[HSE06] IrIn(100) surface (space group C2/m), 12.0 Å thick film: calculated electronic band gap = 0.00 eV
[r2SCAN+D3(BJ)] ordered Cs₀.₇₅Na₀.₂₅Te (space group Immm): calculated electronic band gap = 0.54 eV
[HSE06] N-phase NaNbO₃: calculated electronic band gap = 4.27 eV; vs measured: NaNbO3 (Pbcm): band gap = 3.4 eV (approximate typical value)
[HSEsol] Y₂InN (space group Cmcm): calculated electronic band gap = 0.00 eV
[HSE06] CdC₄N₂H₄Cl₂(100) surface (space group C2/m), 11.5 Å thick film: calculated electronic band gap = 3.86 eV
[HSEsol] Ir₂CoZn(110) surface (space group P4mm), 5.7 Å thick film: calculated electronic band gap = 0.00 eV
[rVV10] CePd₂Al₈ (space group C2/m): calculated electronic band gap = 0.00 eV
[HSE06] FeCoPt4Ni2 (space group I4/mmm), (100) surface, 5.7 Å film: calculated electronic band gap = 0.00 eV
[WC] MgCu₃O₄ (space group Pm-3m): calculated electronic band gap = 0.00 eV
[HSE06] Ni₂CuAl₄ (space group Cm): calculated electronic band gap = 0.00 eV
[HSE12] Ca3Ga2O6 (space group I4/mmm): calculated electronic band gap = 3.78 eV
[HSE06] Pd₅Au₇, slab model of the (100) surface, approximately 13 Å in thickness, {10-12}-oriented in the parent hexagonal frame, nickel in place of the outermost gold: calculated electronic band gap = 0.00 eV
[HSE06] CdMn₂Br₆ (space group C2/m), two-dimensional crystal, 1L: calculated electronic band gap = 4.21 eV
[GAM] Ti₃Ni₂Al (space group P4/mmm): calculated electronic band gap = 0.00 eV
[SOGGA] Ni₃Te₂Se₄(110) surface (space group C2/m), 7.2 Å thick film: calculated electronic band gap = 0.00 eV
[PBEsol] Tl₂PdClBr₃(010) surface (space group Amm2), 20.2 Å thick film: calculated electronic band gap = 0.72 eV
[PBEsol] TiMnFeAl (space group F-43m), (110) surface, 6.2 Å film (remark: doubtful): calculated electronic band gap = 0.00 eV
[HSE06] Lu₂ScHfN₄ (space group Cmmm): calculated electronic band gap = 0.00 eV
[LDA] Sc₆Zn₅Si (space group Cmmm): calculated electronic band gap = 0.00 eV
[BEEF-vdW] TiAu₂Zn₂ (space group Cmcm): calculated electronic band gap = 0.00 eV
[LDA] CdGePAs(010) surface (space group Cc), 4.1 Å thick film: calculated electronic band gap = 1.02 eV
[HSE06] BaPt(11-20) surface (space group P6₃/mmc), 5.0 Å thick film: calculated electronic band gap = 0.00 eV
[HSE06] HgAsP (space group R3m) (remark: doubtful): calculated electronic band gap = 0.36 eV
[HSE06] CuPd₅AuSn (space group Amm2): calculated electronic band gap = 0.00 eV
[LDA] LiCaAs (space group Pnma): calculated electronic band gap = 1.07 eV
[r2SCAN+rVV10] Hf₃SnS₈ (space group P2/m), two-dimensional crystal, 2 layers thick: calculated electronic band gap = 1.21 eV
[PBEsol] Pd₅Se(100) surface (space group C2/m), 7.7 Å thick film: calculated electronic band gap = 0.00 eV
[HSE06] Sc₂Co₂Zn(100) surface (space group Immm), 7.9 Å thick film: calculated electronic band gap = 0.00 eV
[BLYP] NiVO₄ (space group C2/c): calculated electronic band gap = 0.24 eV
[DD-PBE0] ordered MgS₀.₂Te₀.₈ (space group Imm2): calculated electronic band gap = 3.10 eV
[PBEsol] VAu(010) surface (space group P2₁/m), 4.1 Å thick film: calculated electronic band gap = 0.00 eV
[r2SCAN+SOC] LaIrGe₂Si(100) surface (space group I4mm), 6.6 Å thick film: calculated electronic band gap = 0.00 eV